DFT results

Compound; Case; Theory; Remark; Result
elementary step CC(O)CHC(CF₂)O* → CCCHC(CF₂)O* + O* on the Al/Cu-terminated θ-CuAl₂(101) surface; -; harmonic transition-state theory on r²SCAN+rVV10//rev-vdW-DF2; the same calculation in rev-vdW-DF2 missed its lab check on barriers; "log10 of the forward rate constant in s⁻¹ at 200 °C 2.2; log10 of the forward rate constant in s⁻¹ at 300 °C 4.3; log10 of the forward rate constant in s⁻¹ at 400 °C 5.7; log10 of the reverse rate constant in s⁻¹ at 300 °C, per site at unit coverages -3.8"
the reaction Mo(NH2)(CO)4* → Mo(NH2)(CO)3* + CO* on Mo/N-terminated β-Mo2N(001); -; harmonic transition-state theory on optB88-vdW//rev-vdW-DF2; "the same calculation in rev-vdW-DF2 missed its lab check on barriers; a ligand is bound by another atom than usual; the barrier may be far too high, as the path may not begin at the reactant's lowest pose"; "log10 of the forward rate constant in s⁻¹ at 200 °C 8.5; log10 of the forward rate constant in s⁻¹ at 300 °C 9.4; log10 of the forward rate constant in s⁻¹ at 400 °C 10.1"
the reaction SiH4* + F* → SiH3* + HF* on Si-terminated IrSi(011) (axes b < a < c) precovered with 5.1 F per nm²; 1.57 nm² cell; harmonic transition-state theory on rev-vdW-DF2; "this method missed its lab check on clean surfaces' barriers; an adsorbed state may be short-lived; it may split as it lands; the surface itself rearranges; the layer rearranges into a higher form than its reference, and a lower one may exist; the barrier may be too high, as the path starts above the reactants' lowest state; DFT didn't follow the whole path"; "log10 of the forward rate coefficient in s⁻¹ per surface site at 200 °C, for unit coverages of the reactants 2.1; log10 of the forward rate coefficient in s⁻¹ per surface site at 300 °C, for unit coverages of the reactants 3.8; log10 of the forward rate coefficient in s⁻¹ per surface site at 400 °C, for unit coverages of the reactants 5.0"
the reaction SiCl2CH2CHCH2* → SiClCH2CHCH2* + Cl* on Co/Si-terminated CoSi2(110); -; harmonic transition-state theory on rev-vdW-DF2; this method missed its lab check on barriers; "log10 of the forward rate constant in s⁻¹ at 200 °C 11.3; log10 of the forward rate constant in s⁻¹ at 300 °C 11.6; log10 of the forward rate constant in s⁻¹ at 400 °C 11.7"